When a complex of an oxygen self-interstitial and a substitutional tungsten impurity at the indium site in InGaZnO4 (IGZO) in No. 10 (row-ordered Ga/Zn, charge state +1, at the In site coordinated by 6 O (2.17–2.23 Å)) is calculated with r²SCAN, the net atomic charge from Bader analysis for one Zn atom 3.1 Å from the center of the defect is 1.35 e, the net atomic charge from Bader analysis for one O atom 3.3 Å from the center of the defect is -1.29 e, the q_Bader(O) averaged over 4 atoms 3.6 Å from the defect center is -1.30 e, the net atomic charge from Bader analysis for one Ga atom 3.9 Å from the center of the defect is 1.94 e and the net atomic charge from Bader analysis for one O atom 5.4 Å from the center of the defect is -1.30 e.